crystal  space group  system  theory  average nearest-neighbor distance [Å]  extent of the slab's atomic coordinates along the surface normal [Å]  minimum atomic pair distance r$_{min}$ [Å]
NbVMo$_{3}$  Cmcm  (010) surface plane, film thickness 15.6 Å  r2SCAN  2.662  14.04  2.589
Ta$_{6}$RhPt$_{5}$  Immm  (001) surface plane, film thickness 17.8 Å  r2SCAN  2.781  15.86  2.744